{"compound": "diamond cubic Si", "space_group": "Fd-3m", "system": "vacancy of Si, charge -1, spin 1/2, about C2v symmetry, nucleus: Si with 4 Si at 2.36 to 2.37 Å, 6.12 Å from the atom with the most spin, mean of 2 alike", "method": "DD-PBE0 on HSE06 geometries", "remark": "not the lowest state that a search found; the ground state is unsure", "spin density integrated over the atom's Voronoi cell [electrons]": 0.014}